Compound  Space group  Theory  Remark  Formation energy referenced to the P4/mmm phases of KHg4Bi3 and KHg4As3 [meV/atom]
KHg4Bi2As  P4/mmm  WC  doubtful: the cell and its end members may not have kept one structure  24.05